When Ga₅NaS₈ (Cmc2₁) is calculated with r2SCAN+rVV10, the volumetric mass density is 3.38 g/cc, the energy above the lowest-energy combination of other phases is 21 meV atom⁻¹ and the cohesive energy of the solid is 3.82 eV atom⁻¹.
We ran DFT-r2SCAN on SrPdSe (F-43m) and found that its volumetric mass density is 6.20 g/cc, its energy above the lowest-energy combination of other phases is 443 meV atom⁻¹ and its cohesive energy of the solid is 3.95 eV atom⁻¹.
When Hg₄Pd₅Y (Cmmm) is calculated with DFT-r2SCAN, the volumetric mass density is 12.67 g/cc, the energy above the lowest-energy combination of other phases is 62 meV atom⁻¹, the cohesive energy of the solid is 3.05 eV atom⁻¹ and the total DOS at the Fermi energy is 0.36 per eV per atom.
When InSe (P-3m1) is calculated with vdW-DF3-opt2, the volumetric mass density is 5.48 g/cc and the energy above the lowest-energy combination of other phases is -14 meV atom⁻¹. Experimentally, InSe (rhombohedral, R3m) has a density of 5.53 g/cm³.
We ran DFT-r2SCAN on Pt2GaSb (Pmmn) and found that its volumetric mass density is 12.85 g/cc, its energy above the lowest-energy combination of other phases is 42 meV atom⁻¹, its cohesive energy of the solid is 4.74 eV atom⁻¹ and its total DOS at the Fermi energy is 0.37 per eV per atom.
We ran DFT-r2SCAN on Hf₂LuN₃O (Cmcm) and found that its volumetric mass density is 11.44 g/cc, its energy above the lowest-energy combination of other phases is -15 meV atom⁻¹ and its cohesive energy of the solid is 7.27 eV atom⁻¹.
We ran DFT-r2SCAN on Br₂Ni₂Y₅ (I4/mcm) and found that its volumetric mass density is 4.94 g/cc, its energy above the lowest-energy combination of other phases is 192 meV atom⁻¹, its cohesive energy of the solid is 4.27 eV atom⁻¹ and its total DOS at the Fermi energy is 0.79 per eV per atom.
We ran DFT (LDA) on Ba5Hf12N18 (P-31m) and found that its volumetric mass density is 10.60 g/cc, its energy above the lowest-energy combination of other phases is -2 meV atom⁻¹ and its total DOS at the Fermi energy is 0.13 per eV per atom.